Compound, Case, Functional, net spin magnetic moment per cell [Bohr magnetons], Largest on-site spin moment [Bohr magnetons]
cubic CeO₂, "H atom occupying an O lattice site, sublattice concentration 1/32", PBEsol, 0.998, 0.070